Experiment gives SnO (P4/nmm) a band gap of 0.7 eV (indirect, optical absorption).
Task: estimate the rSCAN result for alpha-SnO (P4/nmm) (remark: doubtful: so small a gap may close between the k-points).
Answer: calculated band-gap energy 0.08 eV